Computed values

| Compound | Symmetry | System | Theory | Remark | Result |
|---|---|---|---|---|---|
| YSc2Pd3 | P4/mmm | at 5 GPa | r2SCAN meta-GGA | - | near-Fermi-level density of states (DOS, window half-width ≈ 0.2 eV) 0.592 states/eV per atom |
| C12H4I4O2S4 | P-1 | +1% biaxial strain in the (100) plane | r²SCAN+rVV10 | doubtful | shortest O nearest-neighbour distance 1.238 Å; distance from oxygen to the furthest atom in its first coordination sphere 1.238 Å |
| TaCo2 | I4/mmm | - | LAK | doubtful: it includes the strain energy of another functional's geometry | heat of formation -0.1 eV per atom |
| Al5PAs4 | R-3m | +1.2% uniaxial strain along [0001] | GFN1-xTB (tight binding) | - | strain energy 0.640 meV/atom; applied uniaxial stress (σ > 0 for tension) 0.746 GPa |
| hexagonal-diamond Ge | P63/mmc | - | r²SCANh | - | computed minimum direct energy gap 0.524 eV |
| TiMnTe4 | C2/m | - | rev-vdW-DF2 | - | near-Fermi-level density of states (DOS, window half-width ≈ 0.2 eV) 0.634 states/eV per atom; spin polarization near the Fermi level 3.53 %; maximum local spin moment 2.920 Bohr magnetons |
| ScSnF5 | Immm | - | HSE06+BSE | - | binding energy of the lowest Q = 0 exciton 0.851 eV; optical gap (lowest bright exciton) 4.198 eV; BSE refractive index at 589 nm 1.784 |
| MgMnPd6 | I4mm | - | r²SCAN+rVV10 | - | net magnetization 0.7 μ_B/atom |